Calculations on CaLaAu₄ (No. 44) with r²SCAN yield an elastic constant (C11) of 123 GPa, an elastic constant (C12) of 45.3 GPa, an elastic constant (C13) of 116 GPa, an elastic constant (C22) of 89.6 GPa, an elastic constant (C23) of 50.3 GPa and an elastic constant (C33) of 123 GPa.
Calculations on Sr₆GeO₈ (No. 225) with r²SCAN yield an elastic constant (C11) of 185 GPa, an elastic constant (C12) of 53.6 GPa and an elastic constant (C44) of 54.2 GPa.
With r²SCAN+U, we obtain for RbCr(C2O4)2·2H2O (C2/m) an elastic constant (C11) of 29.9 GPa, an elastic constant (C12) of 16.4 GPa, an elastic constant (C13) of 15.3 GPa, an elastic constant (C22) of 56.7 GPa, an elastic constant (C23) of 12.9 GPa and an elastic constant (C33) of 43.0 GPa.
With r²SCAN, we obtain for CaAu₈Al₄ (No. 139) an elastic constant (C11) of 184 GPa, an elastic constant (C12) of 91.0 GPa, an elastic constant (C13) of 79.6 GPa, an elastic constant (C33) of 147 GPa, an elastic constant (C44) of 17.3 GPa and an elastic constant (C66) of 42.2 GPa.